At the DFT-r2SCAN level, Ta2Ru6C in Fm-3m shows a N(EF) with SOC of 0.47 per eV per atom and an atomisation energy per atom including spin-orbit effects of 6.90 eV per atom.
At the DFT-r2SCAN level, HfNb3Co8 in No. 156 shows a N(EF) with SOC of 0.77 per eV per atom and an atomisation energy per atom including spin-orbit effects of 5.28 eV per atom.
At the DFT-r2SCAN level, Sr2Pt3CuSi4 in No. 115 shows a N(EF) with SOC of 0.41 per eV per atom.
At the DFT-r2SCAN level, Au4Al2Sn in R-3m shows a N(EF) with SOC of 0.26 per eV per atom.
At the DFT-r2SCAN level, Ti2IrSi2 in No. 127 shows a N(EF) with SOC of 0.54 per eV per atom and an atomisation energy per atom including spin-orbit effects of 5.95 eV per atom.
According to DFT-r2SCAN, ScPd8Sn2 in No. 71 has a N(EF) with SOC of 0.33 per eV per atom.
According to DFT-r2SCAN, ordered Ba0.5Ca0.5AuSn in No. 164 has a N(EF) with SOC of 0.31 per eV per atom.
At the DFT-r2SCAN level, ZrOsSi in Pnma shows a N(EF) with SOC of 0.13 per eV per atom and an atomisation energy per atom including spin-orbit effects of 6.91 eV per atom.
According to DFT-r2SCAN, Ho5Co2Bi in I4/mcm (remark: 4f levels left out) has a N(EF) with SOC of 0.62 per eV per atom.
According to DFT-r2SCAN, Sc3PtIn2 in No. 65 has a N(EF) with SOC of 0.60 per eV per atom.
At the DFT-r2SCAN level, CaAu4ZnGa2 in No. 166 shows a N(EF) with SOC of 0.29 per eV per atom.
At the DFT-r2SCAN level, YbFe2P2 in No. 139 shows a N(EF) with SOC of 0.95 per eV per atom.
According to DFT-r2SCAN, Sc2AsTe in No. 166 has a N(EF) with SOC of 0.47 per eV per atom.
According to DFT-r2SCAN, Au3Sb in No. 59 has a N(EF) with SOC of 0.38 per eV per atom.
According to r²SCAN+rVV10, RbTlSb in No. 12 has a N(EF) with SOC of 0.18 per eV per atom.
At the r²SCAN+U level, Ra4Mo3O10 in Immm shows a N(EF) with SOC of 0.22 per eV per atom.
At the DFT-r2SCAN level, Au2ZnAl in No. 8 shows a N(EF) with SOC of 0.21 per eV per atom.
According to DFT-r2SCAN, La3NiPd2Sn3 in No. 189 has a N(EF) with SOC of 0.23 per eV per atom.
According to r²SCAN+rVV10, ZrSb in No. 194 has a N(EF) with SOC of 0.40 per eV per atom.
According to DFT-r2SCAN, CsCoOsP2 in No. 119 has a N(EF) with SOC of 0.32 per eV per atom.
At the DFT-r2SCAN level, La4IrPt in No. 15 shows a N(EF) with SOC of 1.03 per eV per atom and an atomisation energy per atom including spin-orbit effects of 5.23 eV per atom.
At the r²SCAN+rVV10 level, La5GeTe4 in I4/m shows a N(EF) with SOC of 0.53 per eV per atom.
According to DFT-r2SCAN, W3Co3N in No. 227 has a N(EF) with SOC of 0.61 per eV per atom and an atomisation energy per atom including spin-orbit effects of 5.97 eV per atom.
According to DFT-r2SCAN, Ba2Pt3ZnSi4 in P-4m2 has a N(EF) with SOC of 0.44 per eV per atom.